crystal; symmetry; theory; result
triclinic Fe9 Ga7 O24; P1, no. 1; r2SCAN+U; bulk modulus 192 GPa
β-TaON; -; DFT (r2SCAN); "shear modulus 142 GPa; Young's modulus 366 GPa"